Calculations on PtC4O2N2H10Cl2 (space group No. 2) with r2SCAN+rVV10 yield an elastic tensor component C24 of 2.1 GPa, an elastic tensor component C25 of 2.1 GPa, an elastic tensor component C26 of 3.1 GPa, an elastic tensor component C34 of 4.0 GPa, an elastic tensor component C35 of -0.1 GPa and an elastic tensor component C36 of -0.7 GPa.